Simulation summary

Calculations on OH⁻ attack in aqueous solution that breaks the Si–Si bond of SiF2-Si on a (100)-type edge of a ten-atom silicon cage passivated with hydrogen (3 further explicit waters, etchant at 1 mol/L, associative path) with PBE0-D3(BJ)/SMD//B3LYP-D4 (remark: this method missed its lab check; rough, as its top isn't a saddle) yield a Gibbs energy barrier at 25 °C (largest rise from the reactants or any minimum reached first) of 45.7 kJ/mol and a log10 of the Eyring rate per bond in s⁻¹ (25 °C, 1 mol/L of etchant) of 4.8. Calculations on cleavage of the Si–O bond by the oxygen atom of NH2OH in a Si(OH)F2-OSiH3 cluster representing SiO2 in water (3 further explicit waters, etchant at 1 mol/L, associative path) with ωB97M-V/C-PCM//B3LYP-D4 (remark: this method missed its lab check) yield a Gibbs energy barrier at 25 °C (largest rise from the reactants or any minimum reached first, even off the path) of 70.7 kJ/mol and a log10 of the Eyring rate per bond in s⁻¹ (25 °C, 1 mol/L of etchant) of 0.4. Calculations on the aqueous cleavage of the Si-Si bond of Si(OH)3-SiH3 (a cluster model of silicon) by HF2⁻ (no further explicit waters, etchant at 1 mol/L, associative path) with ωB97M-V/C-PCM//B3LYP-D4 (remark: this method missed its lab check; B3LYP-D4 and ωB97M-V disagree, so the saddle may be misplaced; with so few waters the separated reactants lie too high, so the etchant seems too reactive) yield a Gibbs energy barrier at 25 °C (largest rise from the reactants or any minimum reached first) of 37.6 kJ/mol and a log10 of the Eyring rate per bond in s⁻¹ (25 °C, 1 mol/L of etchant) of 6.2. With LC-ωPBE-D3(BJ)/SMD//B3LYP-D4, we obtain for the aqueous cleavage of the Si-H bond of Si-H on the dimer of a nine-atom cage cut from Si(100) and capped with H (a cluster model of silicon) by water (3 further explicit waters, in pure water, associative path) (remark: this method missed its lab check) a Gibbs energy barrier at 25 °C (largest rise from the reactants or any minimum reached first) of 140.4 kJ/mol and a log10 of the Eyring rate per bond in s⁻¹ (25 °C, in pure water) of -11.8. With r2SCAN-D4/SMD//B3LYP-D4, we obtain for H3PO4-assisted hydrolysis of the Si-Br bond of Si(SiH3)3-Br (cluster model of halogen-etched Si) in water (3 further explicit waters, etchant at 1 mol/L, associative path) (remark: this method missed its lab check; rough, as its top isn't a saddle) a Gibbs energy barrier at 25 °C (largest rise from the reactants or any minimum reached first) of 42.1 kJ/mol and a log10 of the Eyring rate per bond in s⁻¹ (25 °C, 1 mol/L of etchant) of 5.4. With PBE0-D3(BJ)/SMD//B3LYP-D4, we obtain for B-N bond breaking by HF2⁻(aq) in SiBN modeled as a B(OH)2-NHSiH3 cluster (3 further explicit waters, etchant at 1 mol/L, an alternative to the lowest path found, associative path) (remark: this method missed its lab check) a Gibbs energy barrier at 25 °C (largest rise from the reactants or any minimum reached first) of 85.4 kJ/mol. With PBE0-D3(BJ)/SMD//B3LYP-D4, we obtain for the Si-N hydrolysis reaction, assisted by H2PO4⁻, in aqueous etching of silicon nitride (modeled as a Si(NH2)3-NH2 cluster) (3 further explicit waters, etchant at 1 mol/L, an alternative to the lowest path found, associative path) (remark: this method missed its lab check; ωB97M-V's Si-N barriers are far below those from measured etch rates) a Gibbs energy barrier at 25 °C (largest rise from the reactants or any minimum reached first) of 34.0 kJ/mol. Calculations on the aqueous cleavage of the Ge-Si bond of GeH-Si at a corner of a ten-atom cage cut from silicon and capped with H, as on a (111) face, with Si elsewhere (a cluster model of SiGe) by water (3 further explicit waters, in pure water, an alternative to the lowest path found, direct path with no adduct) with r2SCAN-D4/SMD//B3LYP-D4 (remark: this method missed its lab check; ωB97M-V's barriers for Ge and SiGe are far above those from measured etch rates) yield a Gibbs energy barrier at 25 °C (largest rise from the reactants or any minimum reached first) of 195.2 kJ/mol.